Computed values

compound, space group, system, functional, remark, result
α-cristobalite SiO2(101) with 4.9 single silanols per nm², -, "reaction O-Ta(NMe2)4* → O-TaH(NMe2)3* + MeN=CH2 (β-hydride elimination; following O-H* + Ta(NMe2)5 → O-Ta(NMe2)4* + HNMe2; the grafted Ta is bonded to one O of the surface), 1.63 nm² cell", r2SCAN+rVV10, -, new Ta-H bond length in the product 1.76 Å
amorphous In-Ga-Zn oxide (In:Ga:Zn = 10:1:1), -, "In atom (bonded to 5 O; 3.43 Å from the defect) at an O vacancy holding two H (charge 0; as two H on metals; the missing O was bonded to 2 Ga and 1 Zn; nearest metals Ga at 1.6 Å, Ga at 2.1 Å, Zn at 2.1 Å, Ga at 3.2 Å and In at 3.5 Å)", HSE06 on r2SCAN geometries, "such values missed their lab check, which had only other elements; a learned potential made the glass; includes a lasting rearrangement of the glass", ¹¹⁵In quadrupolar coupling constant C_Q 331 MHz
bixbyite yttrium oxide, -, "pair made of a substitutional Al impurity at the Y site and a substitutional Ge impurity at the Y site, charge -1, on the Y site with 6 O at 2.25 to 2.33 Å and the Y site with 6 O at 2.28 Å, atom: Al with 4 O at 1.80 to 1.89 Å, part of the defect", PBEsol ΔSCF on r2SCAN geometries, "such values missed their lab check, which had only other elements", Al 2p core-level binding energy shift relative to substitutional Al on the Y site in charge state 0 -0.59 eV
amorphous 1:2:1 indium-gallium-zinc oxide, -, "In atom (bonded to 4 O; to 6 O without the defect; 3.44 Å from the defect) at an O vacancy (charge +2; the missing O was bonded to 1 In and 2 Ga; nearest metals Ga at 2.1 Å, Ga at 2.3 Å, In at 3.2 Å, In at 3.4 Å and Ga at 3.5 Å)", DFT-r2SCAN, "such values missed their lab check, which had only other elements; a learned potential made the glass; the structure isn't a minimum in HSE06; includes a lasting rearrangement of the glass", ¹¹⁵In quadrupolar coupling constant C_Q -235 MHz; EFG tensor asymmetry 0.11
atomic Br adsorbed on Al-terminated D023-ZrAl3(110), -, -, rev-vdW-DF2, -, "d(Br_ads–Al_surf), shortest 2.55 Å"
amorphous InZnO_x (In/Zn = 2/1), -, "O atom (bonded to 3 In and 1 Zn; 2.56 Å from the defect) at an O vacancy with one H 2.7 Å away (charge -1; as H on metal; the missing O was bonded to 3 In and 1 Zn; the metals nearest to the vacant site are In at 1.5 Å, In at 2.1 Å, Zn at 2.2 Å, In at 2.4 Å and In at 3.7 Å)", DFT-r2SCAN, "such values missed their lab check; a learned potential made the glass; it may ionize in a larger cell; metals trap two of the electrons, and in HSE06 such forms are almost never as stable as charge +1", oxygen-17 quadrupolar coupling C_Q 3.19 MHz; EFG tensor asymmetry 0.60
near-interface C dangling bond with three Si neighbours in SiO2 on the polar 4H-SiC surfaces, -, "0.8 Å into the 4H-SiC from interface 2, the C face, (000-1), of 4H-SiC against SiO2, total charge +1, reaction: C-H → bare C + H on a nearby anion", DFT-HSE06, one path at one site in one model; this method missed its lab check, energy of the transition state relative to the neutral passivated site alone and a hole at the valence edge of 4H-SiC 2.25 eV
amorphous HfO2 with 6.7 OH per nm², -, "Cl atom (bonded to Hf of the surface) of reacted GeCl4 (split into Cl3Ge (on O) and Cl (on Hf)), coverage 0.84 per nm²", r2SCAN+rVV10, "one small patch, and a learned potential made the glass; other products may be lower", Cl–Hf bond length to the surface 2.51 Å; vertical position with respect to the top non-H surface atom prior to adsorption 0.8 Å
alpha-alumina, R-3c, "Fe interstitial, charge state +3, 1 unpaired electron, free-carrier scattering neglected, directionally averaged", r2SCAN + T-matrix and Boltzmann transport, this method missed its lab check on dopants that give free carriers; the defect's scattering is probably a little low; leaves out scattering by the defect's spin or reorientation, "lattice thermal conductivity (LTC) with 1 × 10^17 defects/cm^3 at T = 300 K 39.5 W/m-K; lattice thermal conductivity κL (300 K, 1e18 defects/cm³) 39.3 W/m-K; phononic thermal conductivity at 300 K with 1 × 10¹⁹ defects per cubic centimetre 37.7 W/m-K; 300 K lattice thermal conductivity at a defect density of 1E20 cm-3 28.5 W/m-K; phononic thermal conductivity at 300 K with 1 × 10²¹ defects per cubic centimetre 14.0 W/m-K"
"O2 adsorbed on bare tetragonal SrTiO3(001), TiO2-ended", -, "coverage 0.83 per nm², intact", ωB97M-V//r2SCAN+rVV10, not checked against measurements; the real surface's reconstruction is left out, "E_slab+ads − E_slab − E_ads,free -0.21 eV"
pristine Mo(110), -, "one impact of a neutral 50 eV Ar atom, polar angle of incidence 75°, impact parameters of 1.83 Å and 1.43 Å with respect to two first-layer Mo atoms, surface temperature 0 K", r2SCAN molecular dynamics, "the error in the total energy is over a tenth of the energy lost; one trajectory, not a mean", "final kinetic energy of the remaining atoms after 217 fs 0.64 eV; increase in potential energy at the end of the 217 fs run 0.32 eV; E_diss (damping into the surrounding solid, end of the 217 fs run) 0.38 eV"
"Si(100)-(2×1), with one OH and one H on each dimer, and every OH on the same side of the row", -, "N atom (in C4H12NSi; bonded to 2 C and Si; accepting an H bond from O) of the adsorbed product of the step O-H* + SiH2(NEt2)2 → O-SiH2(NEt2)* + HNEt2, coverage 0.85 per nm²", HSE06 ΔSCF on r2SCAN+rVV10 geometries, "not checked against measurements; the surface is metastable, as it has a lower form; the product may have lower forms", ΔEB(N 1s) vs. N bonded to 2 C and Si in gas-phase SiH2(NEt2)2 -0.08 eV
CuInP2S6-type monolayer of AgBiP2Se6 in its polar form, -, "the polar form is taken with its dipole pointing up, in an applied vertical field D/ε0, positive upward, atoms held fixed, steps are vacuum above minus below, without the applied field's own drop", DFT (LDA), not checked against measurements, potential jump in a 2 V/nm applied perpendicular field 1319.0 mV
interstitial O near the interface of amorphous ZrO2 on amorphous Al2O3, -, "3.2 Å into the amorphous ZrO2 from interface 2, bonded to 2 O at charge +2, bonded to 3 Zr at charge -2", TASK, one site in one model; a metastable level in HSE06; the defect moves or rebonds away from this site; its depth differs with its charge; the same calculation in HSE06 missed its lab check, thermodynamic transition level ε(0/-1) relative to the valence band maximum of amorphous ZrO2 1.18 eV; thermodynamic transition level ε(-1/-2) relative to the valence band maximum of amorphous ZrO2 1.02 eV
decomposition of adsorbed Ni(CH3C(O)CHC(CH2)O) to an adsorbed Ni atom and adsorbed CH3C(O)CHC(CH2)O on the Al-terminated (10-11) surface of Ni2Al3, -, -, r2SCAN+rVV10//rev-vdW-DF2, this method puts whole depositions too far uphill, "energy change of the surface reaction, each species adsorbed on its own -0.59 eV"
amorphous In-Zn oxide (In:Zn = 1:2), -, "O atom (bonded to 1 In and 3 Zn at 1.95 to 2.15 Å), defect-free, quenched sample 6", r2SCAN with semicore states, such values missed their lab check; a learned potential made the glass, oxygen-17 quadrupolar coupling C_Q -2.34 MHz